Relaxed structures from a DFT study of these cases:
- N on O's site with added H near the interface of amorphous Al2O3 on amorphous InGaZnO4
- N on O's site near the interface of amorphous Al2O3 on amorphous InGaZnO4

They can include metastable forms and reference structures, such as a clean host or a free molecule. Learned potentials proposed many of the starting structures, and made any amorphous part.

A periodic cell (Al52Ga20HIn20NO157Zn20, charge +6), relaxed in r2SCAN:
271
Lattice="11 0 0 0 11 0 0 0 25.6374" pbc="T T T"
O 10.992 2.683 0.12
In 2.1 3.597 0.091
O 0.27 10.077 0.088
O 7.513 9.159 0.255
Ga 9.16 3.034 0.606
Zn 3.633 0.679 0.65
O 3.767 5.969 0.724
In 3.648 8.318 0.691
Zn 6.45 10.586 0.863
O 1.565 8.008 1.003
In 9.406 8.984 1.06
In 0.348 6.289 1.206
O 8.734 4.721 1.313
Ga 6.88 4.778 1.255
O 5.962 3.122 1.366
O 3.222 2.39 1.726
H 4.062 2.896 1.664
O 0.715 0.827 1.845
O 3.444 10.095 1.797
N 4.047 5.885 1.909
Zn 1.496 9.94 1.856
O 1.175 4.535 2.038
O 9.468 2.137 2.228
Zn 0.35 2.763 2.3
O 5.884 0.252 2.512
O 4.229 7.049 2.462
O 9.826 7.284 2.479
O 8.902 10.347 2.55
Ga 6.163 2.017 2.793
O 6.607 5.548 2.947
Ga 10.374 0.331 3.08
Zn 8.763 5.7 3.232
O 1.296 6.729 3.535
O 0.43 9.647 3.474
Ga 2.999 2.059 3.672
O 6.186 8.97 3.74
O 4.763 2.597 3.894
Ga 1.499 4.888 3.907
Ga 10.892 7.898 3.926
In 4.506 10.204 3.937
Zn 8.98 2.67 4.031
O 1.46 2.958 4.047
O 7.33 1.828 4.188
Zn 5.212 4.541 4.157
In 7.523 10.595 4.197
O 2.86 0.398 4.325
O 9.636 4.396 4.402
Zn 3.093 7.002 4.359
O 3.35 5.066 4.514
In 6.337 7.14 4.516
O 10.29 1.217 4.705
O 3.249 8.756 4.969
Zn 1.635 9.977 4.986
O 8.208 6.693 5.13
O 5.873 0.222 5.5
Zn 0.151 2.946 5.644
O 6.343 4.005 5.631
Ga 5.733 2.163 5.747
O 10.786 8.028 5.711
O 1.005 4.937 5.781
O 8.695 10.028 5.795
O 5.053 6.68 6.077
In 8.545 4.77 6.174
O 3.935 2.294 6.397
In 2.804 4.109 6.489
O 0.993 10.621 6.692
In 9.944 0.474 6.761
Zn 0.426 6.488 6.774
In 8.87 8.131 6.777
O 9.566 2.713 6.904
Zn 2.677 0.843 6.997
In 3.979 8.191 7.025
O 1.42 2.561 7.11
O 4.088 10.265 7.306
Zn 5.763 5.296 7.428
O 9.628 6.156 7.485
O 1.917 7.599 7.565
In 6.404 10.672 7.563
O 6.098 1.904 7.744
O 7.004 8.635 7.747
O 7.496 4.477 7.946
Ga 0.935 9.196 7.884
O 4.092 4.415 8.036
O 8.383 0.37 8.227
Ga 4.434 2.585 8.421
O 10.209 8.839 8.44
In 8.033 2.528 8.489
In 0.286 3.027 8.806
O 10.895 0.944 9.03
O 3.309 1.147 8.997
Zn 8.682 5.464 9.146
O 4.267 8.308 9.142
Ga 3.883 10.197 9.224
O 5.903 6.075 9.264
O 1.969 9.686 9.363
Zn 2.291 7.534 9.624
O 9.524 3.728 9.664
In 6.364 8.074 9.689
O 5.692 10.584 9.685
Zn 1.543 0.487 9.935
O 1.778 3.822 9.973
Ga 10.047 7.863 10.065
In 9.323 0.141 10.207
O 8.357 7.041 10.217
O 4.7 3.217 10.28
Ga 4.75 5.173 10.338
O 0.525 6.839 10.343
O 7.811 1.727 10.484
Zn 5.974 1.269 10.681
O 3.23 6.28 10.746
Ga 2.988 2.867 11.109
O 9.718 9.334 11.156
O 2.11 1.325 11.524
In 1.268 5.206 11.582
In 9.13 2.922 11.688
O 3.387 9.34 11.745
Ga 4.227 7.465 11.917
O 5.886 8.477 11.916
O 10.059 0.962 12.044
O 5.458 5.881 12.002
Zn 7.539 6.312 11.985
O 5.074 1.208 12.34
O 0.049 3.443 12.312
O 8.197 4.6 12.437
O 2.909 4.07 12.479
Zn 4.897 10.307 12.49
Ga 0.758 1.315 12.768
Ga 9.756 8.974 12.963
O 8.281 7.784 13.194
Ga 2.203 9.117 13.173
O 0.475 8.257 13.3
Zn 4.375 4.83 13.388
O 3.192 7.362 13.415
O 0.507 5.53 13.548
Ga 5.95 1.996 13.714
O 7.842 2.135 13.691
Ga 6.663 8.453 13.738
O 1.383 10.764 13.679
O 5.903 3.8 13.985
Al 10.971 3.919 14.087
Al 7.718 4.076 14.054
O 6.23 10.209 14.066
O 0.414 2.122 14.409
O 9.451 10.056 14.422
Al 0.584 6.95 14.508
In 9.343 1.151 14.869
O 9.335 3.799 14.894
O 7.398 5.594 15.039
O 2.947 9.258 15.024
Al 3.542 7.523 15.219
O 5.663 7.628 15.176
O 4.05 5.679 15.255
O 5.337 1.473 15.421
Al 1.735 10.483 15.417
O 10.16 7.267 15.492
O 1.892 6.748 15.642
Al 6.21 10.962 15.668
O 2.974 3.316 15.752
Al 5.739 5.721 15.788
O 0.622 4.186 15.876
Al 2.374 4.996 15.946
Al 9.743 9.02 15.852
Al 8.621 6.512 15.969
Al 1.283 2.447 16.097
O 8.134 8.277 16.239
O 7.845 0.351 16.269
O 2.112 0.918 16.298
O 0.316 9.756 16.31
Al 4.511 2.744 16.425
O 10.416 1.906 16.692
Al 9.72 3.615 16.705
O 5.631 4.132 16.773
O 5.507 9.795 16.773
Al 6.476 8.248 16.852
O 8.898 5.214 17.197
O 3.843 7.714 17.179
O 8.015 2.913 17.304
O 6.554 6.436 17.353
Al 7.164 4.418 17.614
O 2.309 5.232 17.716
Al 4.099 9.364 17.71
Al 7.89 1.25 17.8
O 2.631 10.162 17.844
O 4.163 1.907 17.952
Al 0.847 9.665 18.028
O 1.488 2.586 18.05
Al 2.546 6.909 18.108
Al 2.527 1.013 18.162
O 1.168 7.945 18.395
O 10.343 3.659 18.521
O 6.8 8.59 18.636
O 6.431 0.696 18.66
Al 10.812 1.845 18.667
Al 1.194 4.282 18.726
O 10.107 9.24 18.653
O 0.793 0.265 18.877
O 9.205 0.919 18.932
Al 7.192 6.867 19.076
O 8.938 6.852 19.14
Al 9.416 5.096 19.208
Al 10.58 7.568 19.224
O 7.304 4.851 19.341
O 0.224 5.758 19.443
Al 4.95 1.58 19.529
O 4.641 9.41 19.517
Al 6.393 10.142 19.551
O 3.407 6.727 19.695
Al 9.39 10.374 19.782
O 3.271 0.841 20.019
O 2.197 4.17 20.235
Al 4.645 7.773 20.332
O 5.98 6.649 20.396
O 0.486 2.023 20.497
O 5.713 2.932 20.522
O 7.84 9.98 20.605
Al 1.004 0.29 20.745
Al 6.024 4.79 20.79
O 2.022 9.73 20.91
O 5.583 0.348 20.953
O 9.525 4.858 20.965
Al 2.918 5.592 20.973
O 10.751 7.74 20.966
Al 3.775 10.369 21.056
O 10.367 10.607 21.194
Al 1.466 3.088 21.427
Al 0.014 5.916 21.41
Al 1.25 8.327 21.698
Al 6.446 1.815 21.82
O 4.346 4.905 21.838
O 1.795 6.626 21.821
O 4.122 8.555 21.802
O 8.148 2.385 21.981
Al 8.598 4.076 22.159
O 7.043 4.949 22.297
O 0.702 4.316 22.372
Al 7.705 10.003 22.351
O 2.792 2.554 22.523
O 1.139 0.469 22.601
Al 4.152 3.558 23.031
Al 10.604 10.467 22.959
O 3.941 10.952 22.975
O 10.225 6.226 23.062
O 6.288 9.287 23.079
O 7.171 0.54 23.16
O 5.641 2.616 23.232
O 9.073 9.332 23.19
O 0.518 8.898 23.251
Al 2.564 1.001 23.36
Al 4.271 8.327 23.515
Al 8.634 1.841 23.683
O 9.374 3.697 23.741
Al 9.518 7.665 23.704
Al 10.818 4.738 23.805
Al 6.653 5.814 23.79
Al 5.519 10.863 23.848
O 10.014 0.77 24.121
O 5.372 7.026 24.068
O 7.865 7.08 24.14
O 2.751 8.331 24.405
Al 6.648 8.33 24.571
O 3.957 3.531 24.811
Al 1.016 8.576 24.938
O 2.11 1.183 25.071
Al 5.922 2.786 25.093
O 6.455 4.658 25.098
O 0.896 5.189 25.107
O 5.069 9.33 25.059
O 7.795 2.241 25.23
O 5.373 0.94 25.325
O 10.358 7.681 25.318
Al 0.327 0.893 25.547

A periodic cell (Al52Ga20HIn20NO157Zn20, charge +5, net moment 1 μB), relaxed in r2SCAN:
271
Lattice="11 0 0 0 11 0 0 0 25.6374" pbc="T T T"
O 10.944 2.618 0.036
O 0.291 10.017 0.023
O 7.471 9.074 0.235
In 1.951 3.445 0.261
Ga 9.215 3.035 0.647
Zn 3.717 0.743 0.691
In 3.644 8.203 0.801
N 4.526 5.949 1.044
O 1.523 7.925 1.042
Zn 6.62 10.564 0.968
In 9.382 8.948 1.05
O 6.069 3.051 1.231
O 8.744 4.739 1.25
Ga 6.881 4.758 1.196
In 0.262 6.229 1.262
O 3.835 5.135 1.48
O 3.251 10.089 1.605
O 3.105 2.336 1.652
O 0.565 0.774 1.795
Zn 1.36 9.905 1.817
O 1.001 4.449 2.11
O 5.544 0.208 2.342
O 9.451 2.163 2.254
Zn 0.326 2.653 2.482
O 9.745 7.302 2.472
O 8.711 10.362 2.462
Ga 5.92 1.956 2.645
O 4.454 7.713 2.727
O 6.576 5.539 2.867
Ga 10.197 0.33 3.041
Zn 8.662 5.75 3.263
Ga 2.966 2.004 3.477
O 1.183 6.685 3.466
O 0.305 9.668 3.46
In 4.27 9.896 3.554
O 7.244 1.756 3.852
O 4.704 2.614 3.892
Ga 1.472 4.867 3.924
Ga 10.835 7.903 3.926
Zn 8.828 2.717 4.016
Zn 3.053 7.073 3.991
O 1.491 2.916 4.116
Zn 5.191 4.598 4.084
O 2.918 0.365 4.243
In 6.168 7.264 4.323
O 9.539 4.409 4.413
O 3.338 5.12 4.399
O 6.086 9.288 4.358
In 7.535 10.732 4.429
O 10.159 1.252 4.671
O 8.046 6.764 5.035
O 3.037 8.73 4.958
Zn 1.563 10.085 4.955
O 6.415 4.016 5.476
Ga 5.722 2.294 5.608
Zn 0.147 2.922 5.672
O 10.736 7.96 5.699
O 1.008 4.918 5.785
O 8.892 10.002 5.766
O 6.514 0.73 6.012
O 5.084 6.702 6.05
In 8.422 4.867 6.127
In 2.851 4.114 6.439
O 4.099 2.343 6.537
O 0.986 10.659 6.707
In 9.94 0.49 6.826
Zn 0.397 6.472 6.769
In 8.827 8.146 6.76
In 3.926 8.231 6.882
Zn 2.753 0.868 7.02
O 9.658 2.692 7.01
O 1.495 2.565 7.109
O 4.157 10.309 7.271
O 9.547 6.169 7.448
Zn 5.712 5.454 7.496
O 1.868 7.603 7.554
O 7.05 8.697 7.808
In 6.427 10.741 7.799
O 7.41 4.463 7.891
Ga 0.923 9.208 7.881
O 4.061 4.505 8.039
O 8.439 0.397 8.339
O 10.203 8.849 8.438
Ga 4.38 2.682 8.549
O 6.035 1.858 8.588
In 8.043 2.551 8.565
In 0.26 3.065 8.775
O 3.304 1.138 9.017
O 4.223 8.25 9.01
O 10.933 1 9.148
Zn 8.584 5.499 9.118
Ga 3.864 10.145 9.182
O 5.951 6.086 9.364
O 1.973 9.704 9.356
Zn 2.306 7.515 9.569
O 9.483 3.798 9.665
In 6.32 8.126 9.699
O 5.65 10.38 9.845
Zn 1.612 0.529 9.95
O 1.691 3.892 10.001
Ga 10.031 7.899 10.063
O 8.353 7.071 10.232
In 9.388 0.189 10.331
O 4.533 3.37 10.387
Ga 4.719 5.24 10.404
O 0.519 6.893 10.355
Zn 5.999 1.339 10.55
O 7.916 1.708 10.614
O 3.21 6.337 10.793
Ga 2.868 2.982 11.184
O 9.76 9.35 11.208
O 2.122 1.37 11.572
In 1.208 5.306 11.618
In 9.15 2.989 11.713
O 3.409 9.32 11.772
Zn 7.527 6.341 11.979
Ga 4.217 7.477 11.985
O 5.905 8.451 11.964
O 5.427 5.902 12.077
O 10.078 0.989 12.249
O 5.173 1.21 12.259
O 0.008 3.58 12.32
Zn 5.009 10.312 12.325
O 8.148 4.628 12.459
O 2.797 4.141 12.587
Ga 0.819 1.275 12.839
Ga 9.787 8.952 13.005
O 8.31 7.771 13.236
Ga 2.25 9.124 13.214
Zn 4.352 4.812 13.41
O 0.512 8.276 13.37
O 3.178 7.364 13.479
O 0.568 5.582 13.647
Ga 5.957 1.994 13.682
O 7.838 2.171 13.74
O 1.441 10.759 13.739
Ga 6.69 8.463 13.758
O 5.885 3.796 14.012
Al 0.008 3.963 14.102
Al 7.715 4.076 14.075
O 6.274 10.217 14.058
O 0.515 2.2 14.404
O 9.478 10.042 14.46
Al 0.638 6.995 14.602
In 9.365 1.143 14.801
O 9.367 3.829 14.892
O 7.411 5.58 15.081
O 3.005 9.263 15.07
O 5.682 7.628 15.193
O 4.061 5.687 15.288
Al 3.595 7.539 15.257
O 5.346 1.468 15.402
Al 1.793 10.473 15.467
O 10.197 7.28 15.568
Al 6.235 10.966 15.652
O 3.002 3.32 15.76
Al 5.751 5.717 15.806
O 1.935 6.786 15.767
O 0.643 4.202 15.933
Al 9.761 9.034 15.905
Al 2.405 4.995 15.965
Al 8.646 6.514 15.982
Al 1.318 2.453 16.09
O 7.867 0.351 16.259
O 2.155 0.928 16.309
O 8.146 8.273 16.252
O 0.357 9.751 16.327
Al 4.54 2.737 16.418
O 10.442 1.893 16.658
Al 9.752 3.607 16.688
O 5.649 4.129 16.788
O 5.537 9.812 16.783
Al 6.487 8.254 16.858
O 8.927 5.212 17.215
O 3.915 7.725 17.197
O 8.042 2.909 17.295
O 6.573 6.438 17.371
Al 7.192 4.413 17.604
O 2.37 5.21 17.737
Al 4.143 9.371 17.735
Al 7.913 1.244 17.785
O 2.665 10.156 17.842
O 4.197 1.907 17.958
O 1.509 2.572 18.048
Al 2.563 6.915 18.039
Al 0.88 9.653 18.036
Al 2.559 1.013 18.157
O 1.194 7.941 18.401
O 10.362 3.637 18.51
Al 10.833 1.829 18.646
O 6.831 8.607 18.64
O 10.122 9.223 18.634
O 6.464 0.7 18.68
Al 1.206 4.268 18.694
O 0.817 0.254 18.86
O 9.232 0.903 18.915
Al 7.211 6.883 19.073
Al 9.447 5.091 19.176
O 8.954 6.844 19.157
Al 10.604 7.555 19.218
O 7.312 4.823 19.335
O 0.242 5.749 19.408
Al 4.973 1.567 19.539
O 4.671 9.398 19.555
Al 6.424 10.146 19.575
O 3.424 6.751 19.654
Al 9.415 10.362 19.771
O 3.282 0.828 20.011
O 2.195 4.145 20.21
O 6.01 6.655 20.389
Al 4.656 7.759 20.359
O 0.49 2 20.485
O 5.7 2.905 20.583
O 7.875 9.986 20.619
Al 1.045 0.271 20.715
Al 6.048 4.782 20.742
O 9.569 4.832 20.934
Al 2.927 5.585 20.876
O 2.062 9.7 20.865
O 5.582 0.33 20.955
O 10.795 7.714 20.96
Al 3.798 10.36 21.066
O 10.416 10.561 21.168
Al 1.481 3.06 21.407
Al 0.046 5.891 21.402
O 4.375 4.928 21.718
Al 1.311 8.294 21.667
O 1.831 6.582 21.795
Al 6.417 1.772 21.885
O 4.11 8.493 21.855
O 8.131 2.348 21.97
Al 8.62 4.034 22.093
O 7.07 4.901 22.243
O 2.854 2.504 22.441
O 0.747 4.29 22.374
Al 7.769 9.985 22.371
O 1.191 0.443 22.549
Al 4.139 3.607 22.89
Al 10.689 10.393 22.927
O 3.962 10.923 22.962
O 7.15 0.514 23.147
O 10.261 6.196 23.056
O 6.378 9.219 23.07
O 0.666 8.881 23.241
O 9.152 9.268 23.166
Al 2.597 0.984 23.327
O 5.551 2.634 23.332
Al 8.778 1.838 23.622
Al 4.194 8.133 23.557
O 9.414 3.659 23.655
Al 6.689 5.723 23.748
Al 9.491 7.595 23.713
Al 10.854 4.701 23.806
Al 5.519 10.714 23.86
O 10.078 0.702 24.042
O 5.381 6.887 24.01
O 7.859 7.005 24.14
H 3.11 5.129 24.364
O 3.46 4.228 24.458
O 2.733 7.958 24.493
Al 6.606 8.241 24.546
Al 1.024 8.458 24.949
O 2.122 1.231 25.014
O 6.5 4.53 25.014
O 4.988 9.185 24.961
Al 6.227 2.604 25.077
O 7.967 2.142 25.192
O 0.859 5.129 25.173
O 5.474 0.856 25.29
O 10.339 7.642 25.305
Al 0.333 0.843 25.506

A periodic cell (Al52Ga20HIn20NO157Zn20, charge +6), relaxed in r2SCAN:
271
Lattice="11 0 0 0 11 0 0 0 25.6374" pbc="T T T"
O 10.947 2.634 0.126
O 0.3 10.053 0.069
In 1.973 3.511 0.265
O 7.493 9.105 0.261
Zn 3.658 0.796 0.737
Ga 9.193 3.026 0.689
In 3.629 8.347 0.712
O 4.036 6.078 0.772
Zn 6.452 10.513 0.936
O 1.555 7.98 1.018
In 9.397 8.968 1.062
Ga 6.902 4.77 1.246
In 0.295 6.279 1.22
O 6.169 3.047 1.316
O 8.759 4.749 1.282
O 3.09 2.403 1.676
O 0.625 0.794 1.837
O 3.424 10.12 1.781
Zn 1.48 9.951 1.863
N 4.134 5.965 1.999
O 1.025 4.532 2.118
O 9.422 2.14 2.301
Zn 0.316 2.704 2.436
O 5.843 0.253 2.529
O 9.798 7.297 2.492
O 8.829 10.337 2.531
O 4.148 7.103 2.582
Ga 6.089 2.029 2.796
O 6.59 5.556 2.919
Ga 10.302 0.303 3.085
Zn 8.737 5.712 3.245
Ga 2.96 2.087 3.501
O 0.387 9.649 3.473
O 1.262 6.738 3.587
O 6.135 8.968 3.727
O 4.718 2.614 3.895
Ga 1.435 4.896 3.956
Ga 10.864 7.907 3.951
In 4.458 10.221 3.963
Zn 8.922 2.655 4.113
O 1.445 2.962 4.102
Zn 5.149 4.547 4.143
O 7.255 1.837 4.221
In 7.465 10.596 4.208
O 2.828 0.451 4.284
O 9.587 4.398 4.409
O 3.298 5.077 4.548
Zn 3.032 7.015 4.455
In 6.303 7.146 4.523
O 10.258 1.195 4.71
O 3.196 8.795 5.004
Zn 1.604 10.051 4.968
O 8.176 6.705 5.13
O 5.823 0.206 5.513
O 6.288 4.044 5.631
Ga 5.707 2.17 5.729
Zn 0.141 2.919 5.675
O 10.749 8.036 5.736
O 0.959 4.927 5.831
O 8.659 10.03 5.788
O 5.007 6.704 6.074
In 8.52 4.787 6.181
O 3.934 2.295 6.441
In 2.785 4.093 6.492
O 0.966 10.633 6.699
In 9.914 0.461 6.768
Zn 0.396 6.495 6.797
In 8.838 8.142 6.786
O 9.532 2.695 6.884
Zn 2.665 0.846 7.012
In 3.96 8.217 7.046
O 1.408 2.549 7.138
O 4.063 10.283 7.341
Zn 5.735 5.285 7.401
O 9.59 6.172 7.496
O 1.899 7.604 7.573
In 6.373 10.687 7.58
O 6.1 1.907 7.737
O 6.973 8.648 7.745
O 7.475 4.467 7.946
Ga 0.915 9.199 7.879
O 4.068 4.424 8.055
O 8.368 0.358 8.243
Ga 4.428 2.584 8.413
O 10.19 8.846 8.445
In 8.03 2.523 8.488
In 0.287 3.03 8.832
O 3.298 1.157 9.027
O 10.872 0.955 9.054
Zn 8.649 5.465 9.147
O 5.891 6.085 9.233
O 4.255 8.32 9.164
Ga 3.866 10.206 9.264
O 1.945 9.685 9.368
Zn 2.269 7.543 9.629
O 9.515 3.736 9.657
In 6.355 8.075 9.686
O 5.677 10.604 9.709
Zn 1.525 0.487 9.936
O 1.787 3.825 9.979
Ga 10.035 7.865 10.065
In 9.305 0.143 10.226
O 8.341 7.048 10.218
O 4.711 3.211 10.276
Ga 4.733 5.175 10.297
O 0.509 6.837 10.347
O 7.807 1.736 10.492
Zn 5.956 1.313 10.678
O 3.219 6.282 10.738
Ga 2.995 2.858 11.106
O 9.718 9.335 11.163
O 2.104 1.323 11.523
In 1.28 5.209 11.582
In 9.131 2.932 11.684
O 3.397 9.349 11.731
Ga 4.231 7.465 11.901
O 5.892 8.477 11.916
O 5.457 5.881 11.97
Zn 7.53 6.313 11.98
O 10.049 0.969 12.069
O 5.071 1.219 12.35
O 0.045 3.461 12.303
O 8.199 4.607 12.437
O 2.919 4.062 12.475
Zn 4.919 10.312 12.471
Ga 0.761 1.309 12.768
Ga 9.767 8.965 12.966
O 8.291 7.777 13.197
Ga 2.216 9.121 13.162
O 0.49 8.254 13.299
Zn 4.389 4.832 13.366
O 3.204 7.368 13.405
O 0.551 5.529 13.56
Ga 5.952 2.006 13.719
O 7.844 2.143 13.7
Ga 6.676 8.458 13.732
O 1.389 10.761 13.675
O 5.912 3.811 13.987
Al 10.989 3.923 14.08
Al 7.731 4.076 14.054
O 6.247 10.214 14.059
O 0.44 2.133 14.401
O 9.464 10.052 14.423
Al 0.609 6.955 14.512
In 9.354 1.148 14.854
O 9.354 3.805 14.886
O 7.414 5.589 15.046
O 2.969 9.263 15.009
O 4.065 5.681 15.24
Al 3.566 7.53 15.207
O 5.68 7.629 15.169
O 5.352 1.477 15.428
Al 1.756 10.483 15.408
O 10.181 7.266 15.493
O 2.994 3.315 15.748
O 1.916 6.758 15.653
Al 6.227 10.965 15.662
Al 5.751 5.719 15.781
O 0.639 4.186 15.878
Al 2.395 4.996 15.933
Al 9.762 9.02 15.854
Al 8.641 6.513 15.964
Al 1.304 2.445 16.085
O 8.153 8.274 16.235
O 7.86 0.351 16.267
O 2.137 0.917 16.288
O 0.339 9.754 16.3
Al 4.525 2.744 16.432
O 10.434 1.9 16.677
Al 9.741 3.611 16.691
O 5.642 4.136 16.773
Al 6.494 8.252 16.844
O 5.528 9.799 16.77
O 8.921 5.213 17.195
O 3.872 7.721 17.162
O 8.033 2.913 17.293
O 6.573 6.439 17.35
Al 7.181 4.419 17.602
O 2.34 5.227 17.704
Al 4.125 9.364 17.711
Al 7.905 1.252 17.796
O 2.656 10.161 17.838
O 4.181 1.91 17.965
O 1.507 2.58 18.037
Al 0.869 9.664 18.015
Al 2.564 6.913 18.07
Al 2.546 1.01 18.151
O 1.187 7.944 18.377
O 10.366 3.652 18.507
O 6.828 8.601 18.628
O 10.124 9.238 18.637
O 6.45 0.705 18.67
Al 10.831 1.84 18.654
Al 1.218 4.275 18.703
O 0.815 0.264 18.858
O 9.225 0.917 18.924
O 8.958 6.848 19.129
Al 7.214 6.878 19.064
Al 9.45 5.099 19.176
Al 10.602 7.568 19.208
O 7.308 4.835 19.332
O 0.251 5.756 19.419
Al 4.962 1.572 19.548
O 4.665 9.406 19.52
Al 6.415 10.146 19.554
O 3.434 6.739 19.66
Al 9.411 10.372 19.773
O 3.271 0.834 20.026
O 2.223 4.157 20.211
Al 4.668 7.77 20.331
O 6.015 6.659 20.388
O 0.507 2.017 20.487
O 5.704 2.915 20.584
O 7.862 9.99 20.608
Al 1.049 0.283 20.719
Al 6.05 4.794 20.761
O 9.554 4.855 20.934
Al 2.933 5.598 20.916
O 2.053 9.708 20.885
O 5.581 0.336 20.954
O 10.775 7.73 20.95
Al 3.797 10.359 21.063
O 10.408 10.591 21.169
Al 1.496 3.079 21.411
Al 0.042 5.91 21.391
Al 1.277 8.315 21.678
O 4.38 4.932 21.762
O 1.824 6.618 21.791
O 4.141 8.532 21.812
Al 6.437 1.788 21.879
O 8.149 2.364 21.978
Al 8.624 4.056 22.106
O 7.068 4.919 22.274
O 0.747 4.318 22.351
Al 7.726 10.001 22.357
O 2.84 2.536 22.501
O 1.186 0.447 22.564
Al 4.17 3.593 22.925
Al 10.654 10.436 22.927
O 10.263 6.223 23.049
O 3.965 10.938 22.982
O 6.332 9.246 23.08
O 7.143 0.529 23.156
O 0.56 8.878 23.239
O 9.104 9.317 23.176
Al 2.588 0.989 23.349
O 5.604 2.631 23.328
Al 4.256 8.24 23.519
Al 8.786 1.875 23.637
O 9.433 3.681 23.664
Al 9.529 7.648 23.693
Al 10.864 4.736 23.789
Al 6.694 5.765 23.773
Al 5.525 10.791 23.872
O 5.391 6.954 24.034
O 10.084 0.741 24.072
O 7.886 7.038 24.138
O 2.75 8.237 24.417
O 3.651 4.016 24.609
Al 6.651 8.28 24.558
Al 1.021 8.539 24.939
O 2.119 1.226 25.043
H 4.083 4.778 25.02
O 5.06 9.267 25.026
Al 6.206 2.635 25.116
O 6.438 4.591 25.076
O 7.955 2.19 25.193
O 0.863 5.141 25.16
O 5.434 0.901 25.343
O 10.353 7.674 25.312
Al 0.34 0.866 25.539
